La₄O₄S₃ in No. 38 was studied in Boltzmann equation in the hybrid HSE06, where its coherence fraction κC/κL at 300 K (HSE06, BTE) equals 3.90 %, its κL anisotropy (max/min) at 300 K from the HSE06 phonon BTE equals 2.16, its smallest principal value of the lattice thermal conductivity tensor at 300 K (HSE06) equals 3.38 W/mK, its average fractional linewidth Γ/ω at T = 300 K from the HSE06 phonon BTE equals 1.85 % and its average lattice thermal conductivity at 300 K from the Boltzmann transport equation (HSE06) equals 5.52 W/mK.

Within OFR2, Co in Fm-3m is found to have a volumetric mass density of 9.31 g/cc and a Fermi-level density of states of 1.06 per eV per atom. As measured, Co (Fm-3m) has a density of 8.7 g/cm³ (β, 293 K).

The (211) surface of CdVO3 in Pnma was studied in r²SCAN+rVV10, where its surface energy σ equals 1.09 J m⁻².

Within r2SCAN meta-GGA, ScCoSn in No. 62 is found to have a chroma C* of 1, a CIE 1976 lightness (L*) of 73, a red–green coordinate a* of 1, a CIELAB b* of 1, a lowest principal plasma energy of 1.14 eV and a ratio of the second-largest to the largest principal plasma energy of 0.86.

Within r2SCAN meta-GGA, the (100) surface of NaAg2In5 in Immm is found to have a surface energy σ of 0.53 J m⁻².

Na₂CdTeS in No. 156 was studied in perturbation theory (r²SCAN), where its high-frequency dielectric constant ε∞ used in the AMSET calculation equals 5.3.

Mn3Ir5 in Cmmm was studied in r2SCAN meta-GGA, where its formation energy per atom equals -0.33 eV atom⁻¹.

RuNbO₄ in No. 109 was studied in r2SCAN meta-GGA (remark: the magnetic order is undecided), where its net magnetization equals 0.17 μB per atom.

Within r2SCAN meta-GGA, CaGdAlO₄ in No. 107 is found to have an average volume per atom of 11.4 Å³/atom.

Within r²SCAN+rVV10, As₂Se₃ in No. 14 is found to have a highest principal lattice thermal conductivity (LTC) at 300 K from an r2SCAN phonon BTE calculation of 3.26 W/mK.

Within r2SCAN meta-GGA, Y3PbC in Pm-3m is found to have a proportion of the positive part of the thermal expansion coefficient α at 300 K cancelled by phonons with Grüneisen parameter γ < 0, from the r2SCAN functional of 0.00 % and a r2SCAN full-QHA average linear CTE at 300 K of 9.6 ppm/°C.

Hg₈Bi in No. 139 was studied in r²SCAN+rVV10, where its spectral width of the hyperbolic region equals 0.00 eV, its chroma C* equals 3, its CIE 1976 lightness (L*) equals 86, its red–green coordinate a* equals 3, its CIELAB b* equals -1 and its lowest principal plasma energy equals 4.67 eV.

Within an index that was given by hand, Sr2GaTaO6 in I4/m (gap: HSE06, wavelength: 193, period: 100, width: 30, height: 150) (remark: with an index that was given by hand) is found to have a polarization extinction ratio (PER) of the wire grid at 193 nm of 38.4 dB, a TM transmittance of the wire-grid polarizer at 193 nm of 25 %, a n (film, λ = 193 nm) of 2.42 and a thin-film extinction coefficient (k) at λ = 193 nm of 1.24.

Within r²SCAN, with independent particles, Li9SrAl3 in C2/m is found to have a thin-film extinction coefficient (k) at λ = 365 nm of 2.40 and a n (film, λ = 365 nm) of 1.14.

Within Boltzmann equation in the hybrid HSE06, with Ca's mass set to 127.6, CaY2Te4 in P2/m (temperature: 300, mass of: Ca, mass: 127.6) is found to have an average lattice thermal conductivity at 300 K from the Boltzmann transport equation (HSE06, mass of one element changed) of 2.59 W/mK, a phonon thermal conductivity κph in the best heat-conducting direction at 300 K from HSE06 Boltzmann transport, with the mass of one atomic species altered of 3.14 W/mK, a lattice thermal conductivity along the least conductive direction at 300 K (BTE, HSE06, atomic mass of one element changed) of 1.72 W/mK, a κph along the most conductive direction divided by κph along the least conductive at 300 K (Peierls–Boltzmann equation, HSE06, one element's mass artificially changed) of 1.83, a mean lattice thermal conductivity κl at 300 K from HSE06 Boltzmann transport, with all elements monoisotopic and one assigned a different mass of 2.63 W/mK and an average phonon linewidth-to-frequency ratio at 300 K from the HSE06 Boltzmann transport equation with the mass of one element altered of 1.43 %.

Mg2ZnSe2S in Cmc21 was studied in strained cells' stresses (r²SCAN+rVV10), where its longitudinal modulus used as AMSET input equals 87 GPa.

Mn₇(PO₄)₆ in No. 2 was studied in r2SCAN meta-GGA, where its incompressibility equals 75 GPa.

MgZn2P2 in P-3m1 was studied in HSE06 hybrid DFT, where its computed direct gap Eg^dir equals 2.18 eV.

The (111) surface of Fe5Co in P4/mmm was studied in r2SCAN meta-GGA, where its surface energy σ equals 2.75 J m⁻².

Zn2SiO4-III in Pnma was studied in HSE06 hybrid DFT, where its high-frequency dielectric constant equals 2.83, its lowest zone-center optical phonon frequency equals 70 1/cm and its wavenumber of the highest vibrational mode at the Brillouin zone center with TO–LO splitting equals 1038 1/cm.

Ba3CdTa2O9 in P-3m1 was studied in r2SCAN meta-GGA, where its computed bandgap equals 4.08 eV.

Within r²SCAN+U with independent particles and r²SCAN+U's gap, Sc₃VO₆ in No. 206 (gap: own, wavelength: 589, thickness: 50) is found to have a difference in optical absorption threshold between polarizations of 0.00 eV, an abs. coeff. (589 nm) of 0.00 per μm, a theoretical maximum solar cell efficiency for a film 50 nm thick of 0.8 % and a high-frequency dielectric constant ε∞ in the independent-particle approximation of 4.54.

Ti₃MoGa₂ in No. 164 was studied in r2SCAN meta-GGA, where its elastic shear modulus equals 79 GPa and its Young modulus equals 202 GPa.

Within r²SCAN+rVV10, Na4ZnP2 in R-3m is found to have a formation energy per atom of -0.49 eV atom⁻¹.